Calculated properties

PET-OMat-S+D3(BJ) (machine-learned potential) gives a (100) slab of ZnMg5O6 [C2/m] (9.0 Å film) a surface energy γ of 2.62 J/m².
As measured, undoped GeS (Pnma) has a band gap of 1.6 eV. rev-vdW-DF2 gives In replacing Ge (In_{Ge}) in alpha-germanium(II) sulfide (6.25% In) a calculated largest E_g near the Fermi energy of 0.725 eV and a calculated energy separation between the highest filled and lowest empty states of 0.000 eV.